Computed values

Crystal  Symmetry  System  Functional  Calculated energy gap [eV]
C7H5F2NO  P2_1  -  HSE06+D3(BJ)  4.88
OsS2Br12  C2/m  -  HSE06 hybrid DFT  1.24
Ca2Au4Zn3Ga  P-4m2  -4.5% uniaxial deformation along [110], cell otherwise fixed  vdW-DF-C09  0.00
Ga2B3N5  Cm  +1.5% biaxial strain in the (010) plane  HSE06 hybrid DFT  4.05